First-principles data

## NbMo(010) slab [Cmmm], 4.6 Å thick
DFT (PBE) results
mean density of states in a window of roughly ±0.2 eV centred on E<sub>F</sub>: 1.187 states/eV per atom